At the HSE06 level, Hf2PtNiSi2 (R3m) shows an elastic constant C33 of 297.9 GPa, an elastic constant C44 of 81.23 GPa, a Poisson's ratio (Hill average) of 0.287, a longitudinal speed of sound in a polycrystal of 5.119 km/s, a transverse speed of sound in a polycrystal of 2.799 km/s and an elastic Debye temperature of 359.4 K.